First-principles data

r2SCAN+U+rVV10 predicts that Cl8 N4 Tc3 W1 (C2, monoclinic) has a theoretical band gap of 1.49 eV. DFT (r2SCAN) predicts that Ba2 Bi1 Pb5 (I4/mmm, tetragonal) has an energy of formation of -0.48 eV per atom.